Calculated properties

AlEt3 adsorbed on bare α-Al2O3(0001), coverage 0.73 per nm², reacted: split into AlC2H5 (on O) and 2 × C2H5 (on Al), 2 Al-C bonds opened
functional: ωB97M-V//r²SCAN+rVV10
remark: not checked against measurements; counts from the monomer, though the vapour can be largely dimers; other products may be lower
reactive adsorption energy relative to the gas-phase molecule (negative = exothermic): -4.68 eV

AlN(0001), with NH2 on three in four of the top Al atoms and NH3 on the rest, reaction Ru(acac)2(CO)2 → Ru(acac)2(CO)* + CO (Ru(acac)2(CO)2 = bis(acetylacetonato)dicarbonylruthenium), 1.00 nm² cell, gas at 10 Pa
functional: transition-state theory on ωB97M-V//r²SCAN+rVV10
remark: r2SCAN+rVV10 missed its lab check on sticking probabilities; crowded by its periodic images; the polar slab has an unscreened field; with estimated vibrations
log₁₀ of the net reaction rate per surface site (s⁻¹) at 150 °C, side reactions ignored: -15.6
log₁₀ of the net reaction rate per surface site (s⁻¹) at 250 °C, side reactions ignored: -13.4
log₁₀ of the net reaction rate per surface site (s⁻¹) at 350 °C, side reactions ignored: -11.9
log₁₀ of the net reaction rate per surface site (s⁻¹) at 450 °C, side reactions ignored: -10.8

amorphous SiO2 with 4.1×10¹⁴ OH/cm², reaction O-H* + Ru(cymene)(chd) → O-Ru(chd)(cymene·H)* (Ru(cymene)(chd) = (1,3-cyclohexadiene)(p-cymene)ruthenium) at a full inhibitor layer of bis(dimethylamino)dimethylsilane (bound by SiMe2(NMe2)2 + H* → SiC4H12N* + C2H7N; 2.1 per nm²), 1.45 nm² slab cell, gas phase at 10 Pa
functional: transition-state theory on optB88-vdW//r²SCAN+rVV10
remark: not checked against measurements; from a constrained structure, not a true saddle; one patch of a glass that a learned potential made; the slab has a lower form; with estimated vibrations
common logarithm of the forward reaction rate coefficient (per second, from the adsorbed state) at 250 °C: -7.4

MoO2(acac)2 adsorbed on Mo(110) precovered with 9.1 H per nm², 1.75 nm² cell, acac: acetylacetonate
functional: r²SCAN+rVV10//rev-vdW-DF2
remark: the same calculation in rev-vdW-DF2 missed its lab check on clean surfaces
adsorption energy, with more negative values meaning stronger binding: -6.24 eV

surface obtained by adsorbing 0.5 HCl per nm² on the bare (111) face of bixbyite-structured Y2O3, periodic surface cell, 1.94 nm² in area
functional: rev-vdW-DF2//r²SCAN+rVV10
shift of the vacuum level from the unmodified surface, relative to the potential deep in the slab: 0.04 eV

the reaction (CH3)2NNH2* → N(CH3)2* + NH2* on Ru(0001) precovered with 1.9 (EtCp) per nm², 1.59 nm² cell
functional: r²SCAN+rVV10//rev-vdW-DF2
remark: the same calculation in rev-vdW-DF2 missed its lab check on clean surfaces' barriers
intrinsic activation energy of the surface step, from the adsorbed reactant: 0.32 eV

gaseous InMe3(py), py: pyridine
functional: PBE0-D3(BJ)
permanent dipole moment: 5.68 D
HOMO eigenvalue: -6.27 eV
computed HOMO/LUMO gap, ΔE_H-L: 4.53 eV
ZPVE: 515.4 kJ mol⁻¹
standard molar entropy S°_m(298 K): 506 J/(mol K)
harmonic wavenumber of the strongest infrared band: 3127 cm-1

Ti dopant on the Zr site at the 180° (010) domain wall in orthorhombic Pca2_1 ZrO2, DW type: locally Pbca with tetragonal pattern inverted and no polar-layer offset, charge: 0, defect position in nonpolar parent cell: (0, 0, 0), DW area per defect: 54 Å², DW motion: O through the cation plane
functional: r²SCAN+rVV10
remark: not checked against measurements
barrier to the wall stepping through the defect in the more favorable direction: 0.576 eV
domain-wall step barrier through the defect, harder direction: 0.580 eV
E_a for domain-wall motion past the defect (overall, easy direction): 0.714 eV
overall DW propagation barrier across the defect site (harder direction): 0.714 eV
pristine-wall migration barrier for the same area of wall: 0.656 eV